Computed values

The reaction N-H* + Ru(tmm)(CO)3 → N-Ru(CO)3(tmm·H)* (Ru(tmm)(CO)3 = tricarbonyl(trimethylenemethane)ruthenium) at a full inhibitor layer of benzenethiol (bound by PhSH + NH2* → C6H5S* + NH3; 3.4 per nm²), less one molecule per cell, on a-Si₃N₄ with 4.3 NH₂/nm² and 4.3 NH/nm² (A = 1.16 nm², P = 10 Pa) was studied in transition-state theory on rev-vdW-DF2//r²SCAN+rVV10 (remark: not checked against measurements; its edge-sharing tetrahedra may be unusually reactive; one patch of a glass that a learned potential made; the product can fall back, so it assumes a further step that takes 1 s; the slab has a lower form; with estimated vibrations), where its log10 of the net rate per site in s⁻¹, ignoring competing reactions (150 °C) equals -17.5, its log10 of the net rate per site in s⁻¹, ignoring competing reactions (250 °C) equals -16.8 and its log10 of the net rate per site in s⁻¹, ignoring competing reactions (350 °C) equals -16.2. The reaction [C11H19O2]* + HfCl4 → Cl* + [C11H19O2]HfCl3 at a full inhibitor layer of 2,2,6,6-tetramethyl-3,5-heptanedione (enol) (bound by Hthd + OH* → C11H19O2* + H2O; 1.4 per nm²) on amorphous SiO₂ surface with an OH density of 4.1 nm⁻² (A = 1.45 nm², P = 10 Pa) was studied in transition-state theory on HSE06-D3(BJ)//r²SCAN+rVV10 (remark: not checked against measurements; an unconfirmed saddle; one patch of a glass that a learned potential made; the reference layer relaxed to a lower form; the slab has a lower form; with estimated vibrations), where its log10 of the net rate per site in s⁻¹, ignoring competing reactions (150 °C) equals -16.5, its log10 of the net rate per site in s⁻¹, ignoring competing reactions (250 °C) equals -13.6 and its log10 of the net rate per site in s⁻¹, ignoring competing reactions (350 °C) equals -11.6. Within transition-state theory on rev-vdW-DF2//r²SCAN+rVV10, the reaction O-[C6H15Si]* + HfCp(NMe2)3 → O-Hf(C5H5)(NMe2)2* + [C6H15Si]NMe2 (HfCp(NMe2)3 = (cyclopentadienyl)tris(dimethylamido)hafnium) at a full inhibitor layer of butyl(dimethylamino)dimethylsilane (bound by SiMe2(nBu)(NMe2) + H* → SiC6H15* + C2H7N; 2.5 per nm²), less one molecule per cell, on amorphous HfO2 with 6.7 OH per nm² (1.19 nm² cell, gas at 10 Pa) (remark: not checked against measurements; from a constrained structure, not a true saddle; one patch of a glass that a learned potential made; the final products' energy is unknown; with estimated vibrations) is found to have a log10 of the net rate per site in s⁻¹, ignoring competing reactions (150 °C) of -42.0, a log10 of the net rate per site in s⁻¹, ignoring competing reactions (250 °C) of -35.1 and a log10 of the net rate per site in s⁻¹, ignoring competing reactions (350 °C) of -30.4. The reaction AlMe3 → C3H8Al* + H* (by C-H scission; AlMe3 = trimethylaluminium) at a full inhibitor layer of butanethiol (bound by BuSH → C4H9* + S* + ½ H2; 2.7 per nm²) on bare W(110) slab (A = 1.48 nm², P = 10 Pa) was studied in transition-state theory on rev-vdW-DF2//r²SCAN+rVV10 (remark: not checked against measurements; its electronic state is in doubt; the inhibitors move aside, over an unknown barrier; with estimated vibrations), where its log10 of the net rate per site in s⁻¹, ignoring competing reactions (150 °C) equals -6.9, its log10 of the net rate per site in s⁻¹, ignoring competing reactions (250 °C) equals -6.0 and its log10 of the net rate per site in s⁻¹, ignoring competing reactions (350 °C) equals -5.3. The reaction [C4H9S]* + HfCp2Cl2 → Cl* + [C4H9S]Hf(C5H5)2Cl (HfCp2Cl2 = dichlorobis(cyclopentadienyl)hafnium) at a full inhibitor layer of butanethiol (bound by BuSH → C4H9S* + ½ H2; 5.7 per nm²) on bare Ru(0001) (1.57 nm² cell, gas at 10 Pa) was studied in transition-state theory on rev-vdW-DF2//r²SCAN+rVV10 (remark: not checked against measurements; from a constrained structure, not a true saddle; the final products' energy is unknown; with estimated vibrations), where its log10 of the net rate per site in s⁻¹, ignoring competing reactions (150 °C) equals -90.5, its log10 of the net rate per site in s⁻¹, ignoring competing reactions (250 °C) equals -73.7 and its log10 of the net rate per site in s⁻¹, ignoring competing reactions (350 °C) equals -62.2. Within transition-state theory on rev-vdW-DF2//r²SCAN+rVV10, the reaction Mo(CO)6 → Mo(CO)5* + CO at a full inhibitor layer of butyltrihydroxysilane (bound by Si(nBu)(OH)3 + OH* → SiC4H11O3* + H2O; 3.6 per nm²), less one molecule per cell, on amorphous Al₂O₃ surface with an OH density of 7.2 nm⁻² (A = 1.11 nm², P = 10 Pa) (remark: not checked against measurements; one patch of a glass that a learned potential made; the slab has a lower form; with estimated vibrations) is found to have a log10 of the net rate per site in s⁻¹, ignoring competing reactions (150 °C) of -23.2, a log10 of the net rate per site in s⁻¹, ignoring competing reactions (250 °C) of -18.7 and a log10 of the net rate per site in s⁻¹, ignoring competing reactions (350 °C) of -15.7.